Calculated properties

La5YAs6 (space group C2/m) by MS-PBEl (remark: doubtful: it includes the strain energy of another functional's geometry) → formation energy -1.6 eV/atom